{"compound": "TiWRu6Al4", "space_group": "Pmmm", "method": "r²SCAN", "unit-cell parameter a [Å]": 3.044, "length of lattice vector b [Å]": 4.276, "c lattice constant [Å]": 12.72, "density [g cm⁻³]": 9.491, "mean nearest-neighbour distance [Å]": 2.579, "mean interatomic distance between ruthenium and its 8 nearest neighbouring atoms [Å]": 2.617}
{"compound": "Li2O", "space_group": "Fm-3m", "system": "Cd substituting for Li, 6.25% Cd", "method": "GGA-PBEsol", "remark": "doubtful: the moment doesn't fit the electron count, so bands are partly filled on this k-mesh", "net μ_spin per cell [μB]": 0.531, "maximum local spin moment [μB]": 0.081}
{"compound": "HfZrS2Se2", "space_group": "Pm", "method": "HISS", "remark": "doubtful", "electron band mass [m0]": 0.60}
{"compound": "HfZr2Ti2N5 (010) surface", "space_group": "Immm", "system": "8.9 Å thick", "method": "r2SCAN+SOC", "remark": "doubtful: it includes the strain energy of another functional's geometry", "surface energy γ [J m⁻²]": 1.6}
{"compound": "palladium (Pd)", "space_group": "R-3m", "method": "HSE06", "computed bandgap [eV]": 0.0, "expt.": "Pd (phase not stated): band gap = 0 eV (a metal, no gap)"}
{"compound": "Sc2Ni", "space_group": "Fd-3m", "system": "Fe substituting for Ni, 1 in 8", "method": "PET-OMat-S+D3(BJ) (machine-learned potential)", "energy of substitution [eV]": 0.8}
{"compound": "ordered MgAs1.75P0.25", "space_group": "P1", "method": "GGA-PBEsol", "compression modulus [GPa]": 47}
{"compound": "LaRhGa", "space_group": "P4/nmm", "system": "(100) surface, 10.7 Å film", "method": "GGA-PBEsol", "surface energy γ [J m⁻²]": 1.1}
{"compound": "ordered In0.5Ga0.5Te", "system": "substitutional Ni on the In site (Ni_In) in a sheet, substituted fraction x = 1/9", "method": "r2SCAN+rVV10", "remark": "doubtful", "E_vac − EF [eV]": 5.1}
{"compound": "La2Pd4GeAs3", "space_group": "C222", "system": "Si substituting for As (5-fold site), 1 in 9", "method": "PET-OMat-S (machine-learned potential)", "energy of substitution [eV]": 0.0}
{"compound": "BeAg2SnS4", "space_group": "I-42m", "system": "(100) surface, 7.9 Å film", "method": "mBEEF", "electron affinity (EA) [eV]": 4.6}
{"compound": "Ca3IrAl3Si2 (10-10) surface", "space_group": "P-62m", "system": "11.8 Å thick", "method": "rVV10", "E_vac − EF [eV]": 3.1}
{"compound": "Pb4Sn3S6Se", "space_group": "Cm", "method": "rev-vdW-DF2", "computed maximum gap around the Fermi energy [eV]": 0.625, "computed HOMO-LUMO gap [eV]": 0.625}
{"compound": "Rb6Na2Au4BiSb3", "space_group": "Cm", "method": "r²SCAN", "harmonic mean of the directional hole effective masses [m0]": 1.424, "Rb3NaAu2Sb2–Rb3NaAu2Bi2 mixing energy (Pm endmembers as reference) [meV per atom]": 1.618}
{"compound": "TaWN", "space_group": "P4/nmm", "method": "LAK", "computed bandgap [eV]": 0.0}
{"compound": "Sr2HfBiO6 (010) surface", "space_group": "P21/c", "system": "6.0 Å thick", "method": "HSE06", "remark": "doubtful: a missing or small moment may come from starting with too little spin, or none", "computed bandgap [eV]": 0.0}